double perovskite Sr2AlTaO6 (Fm-3m), +1% biaxial strain in the (110) plane
functional: HSE06+BSE
lowest direct exciton binding energy: 0.678 eV
refractive index n at 589 nm with electron-hole interaction: 2.119

NbIrSn (F-43m)
functional: DFT-LDA
V/N: 19 Å^3/atom

GaSiP (R3m)
functional: DFT (r2SCAN)
Hill shear modulus: 61.21 GPa
E_VRH: 149.6 GPa
second-order elastic constant C11: 177.4 GPa
second-order elastic constant C12: 52.46 GPa
second-order elastic constant C13: 35.48 GPa

HfTi2GeO8 (Cmm2)
functional: r2SCAN+D3(BJ)
V/N: 11 Å^3/atom